Formula & Case & Method & Result \\
\hline
the transition state of the gas-phase ligand exchange MoO2F2 + SiH2Cl2 → MoH(O)2F + SiHCl2F & singlet path & ωB97X-D3(BJ) & d(Mo–F) of the breaking bond 2.09 Å; Mayer bond order for the Mo-F bond being cleaved 0.34; d(Si–H) of the breaking bond 1.59 Å; Mayer bond order for the Si-H bond being cleaved 0.57; Mo···H separation in the nascent bond 1.90 Å; Mayer bond order of the developing molybdenum–hydrogen bond 0.36 \\
MoOF$_{4}$···SiCl$_{3}$ pre-reaction complex for gas-phase abstraction leading to MoOF$_{3}$ + SiCl$_{3}$F & doublet & ωB97X-D3(BJ) & d(Mo–F) for the bond broken by the reaction 1.85 Å; bond order (Mayer) of the Mo–F bond broken on going from reactants to products 0.84; silicon–fluorine distance for the bond that the reaction forms 2.97 Å; Mayer bond order of the Si–F bond formed in the reaction 0.02 \\